bare Ru(0001) surface, reaction Hf(NEtMe)4 → Hf(NEtMe)3* + NEtMe* (Hf(NEtMe)4 = tetrakis(ethylmethylamido)hafnium) at a full inhibitor layer of ethanol (bound by EtOH → C2H5O* + ½ H2; 5.7 per nm²), less one molecule per cell,, cell footprint 1.57 nm², gas pressure set to 10 Pa; transition-state theory on rev-vdW-DF2//r2SCAN+rVV10 (remark: not checked against measurements; a product has no bond to the surface, and might desorb; from a constrained structure, not a true saddle; includes a rearrangement of the surface; the inhibitors move aside, over an unknown barrier; the product can fall back, so it assumes a further step that takes 1 s; with estimated vibrations); log10 of the net rate per site in s⁻¹ at 150 °C, ignoring competing reactions -13.2; log10 of the net rate per site in s⁻¹ at 250 °C, ignoring competing reactions -12.0; log10 of the net rate per site in s⁻¹ at 350 °C, ignoring competing reactions -11.5
a-SiO2 with an OH site density of 4.1 sites/nm², reaction O-[C4H12NSi]* + Ru(dmpd)2 → O-Ru(dmpd)* + [C4H12NSi]dmpd (Ru(dmpd)2 = bis(2,4-dimethylpentadienyl)ruthenium) at a full inhibitor layer of bis(dimethylamino)dimethylsilane (bound by SiMe2(NMe2)2 + H* → SiC4H12N* + C2H7N; 2.1 per nm²), cell footprint 1.45 nm², gas pressure set to 10 Pa; transition-state theory on HSE06-D3(BJ)//r2SCAN+rVV10 (remark: not checked against measurements; a higher saddle may lie on the way; a spectator ligand has slipped on or left its metal; one patch of a glass that a learned potential made; the slab has a lower form; with estimated vibrations); log10 of the net rate per site in s⁻¹ at 150 °C, ignoring competing reactions -50.8; log10 of the net rate per site in s⁻¹ at 250 °C, ignoring competing reactions -41.4; log10 of the net rate per site in s⁻¹ at 350 °C, ignoring competing reactions -35.0
a-HfO2 with an OH site density of 6.7 sites/nm², reaction OH* + PhPO3H2 → C6H6O3P* + H2O (with further changes of bonds; PhPO3H2 = phenylphosphonic acid), cell footprint 1.19 nm², gas pressure set to 10 Pa; transition-state theory on rev-vdW-DF2//r2SCAN+rVV10 (remark: this method missed its lab check on sticking probabilities; one patch of a glass that a learned potential made; other bonds change too; with estimated vibrations); log10 of the net rate per site in s⁻¹ at 150 °C, ignoring competing reactions 4.3; log10 of the net rate per site in s⁻¹ at 250 °C, ignoring competing reactions 4.3; log10 of the net rate per site in s⁻¹ at 350 °C, ignoring competing reactions 4.2; log10 of the net rate per site in s⁻¹ at 450 °C, ignoring competing reactions 4.2
a-Si3N4 surface bearing 4.3 NH2 groups and 4.3 NH groups per nm², reaction N-H* + Hf(NO3)4 → N-Hf(NO3)3* + HNO3 at a full inhibitor layer of acetic acid (bound by AcOH + NH2* → C2H3O2* + NH3; 4.3 per nm²), cell footprint 1.16 nm², gas pressure set to 10 Pa; transition-state theory on ωB97M-V//r2SCAN+rVV10 (remark: not checked against measurements; from a constrained structure, not a true saddle; its edge-sharing tetrahedra may be unusually reactive; one patch of a glass that a learned potential made; the slab has a lower form; with estimated vibrations); log10 of the net rate per site in s⁻¹ at 150 °C, ignoring competing reactions -7.1; log10 of the net rate per site in s⁻¹ at 250 °C, ignoring competing reactions -6.4; log10 of the net rate per site in s⁻¹ at 350 °C, ignoring competing reactions -5.9